Calculated properties

Task: estimate the a mean-field microkinetic model on r2SCAN+rVV10//rev-vdW-DF2 (worse than guessing on published processes) result for thermal Al3Ta ALD with the Ta(CH3)3Cl2–Al(N(CH3)2)3–H2 pulse sequence on the Al-terminated Al3Ta(110) starting surface (doses: 10 Pa for 2 s then 100 Pa for 10 s then 100 Pa for 10 s, with 5 s purges) (remark: this model missed its lab check; growth from the precursor alone may be false; the model has no sink for the precursor's carbon, so any that stays limits growth; saturation is unsure, as dense layers rebuild the surface; no growth of Al3Ta, with solid TaC favoured; that may be false, as this functional puts deposition too far uphill).
Answer: net number of Al atoms deposited per unit area per cycle at 100 °C 0.00 atoms/nm² and net number of Ta atoms deposited per unit area per cycle at 100 °C 0.00 atoms/nm²